Computed values

According to DFT-HSE06, half-Heusler TmNiSb has a magnetic moment of 0.7 μB/atom.